{"formula": "Sc3SiTe2", "sg": "Immm", "xc": "DFT (PBEsol)", "remark": "without LO-TO splitting", "top optical phonon [cm-1]": 340}